Simulation summary

compound; symmetry; method; result
Sr2AgTcO6; P21/c; HSE06; calculated energy band gap 1.4 eV
ZrNi5; P6/mmm; r²SCAN; Zr magnetic moment -0.08 Bohr magnetons
Fe7Ni2; P-3m1; r²SCAN; "Fe 3d electron count per atom (filled states) 6.7; occupied Fe 3d band centre relative to E_F -2.87 eV; Ni 3d electron count per atom (filled states) 8.7; occupied Ni 3d band centre relative to E_F -3.16 eV"
Cs2RbAlH6; Fm-3m; r²SCAN; highest H NQR frequency 0.032 MHz
PtCrHfO6; P42nm; r²SCAN; "hole eff. mass (ab plane) 1.1 m0; c-axis hole effective mass 2.1 m0"
CaThV2O8; I-4m2; r²SCAN; electronic band gap at the r2SCAN level without SOC 3.44 eV
Mg4Rh2Cu; R-3m; r²SCAN; "ω_p 4.88 eV; root mean square (RMS) electron velocity on the Fermi surface 6.82 ×10⁵ m/s; product of resistivity and mean free path 15.1 ×10⁻¹⁶ Ω m²; ħω_p,min 4.51 eV; largest principal value of ω_p 5.06 eV; product of bulk resistivity and mean free path (ρ_0λ) along the optimal axis 14.1 ×10⁻¹⁶ Ω m²"
Fe2IrGe; F-43m; r²SCAN; "bare conduction-electron plasma energy E_p 5.55 eV; lowest plasmon frequency 9.05 eV; Q_LSP (−ε′/ε″) at 633 nm 0.20; solar absorptance of an opaque sample 42 %; fraction of daylight transmitted by a 10-nm-thick film 22 %; average interband contribution to Im(ε) in the 800–2500 nm range 20"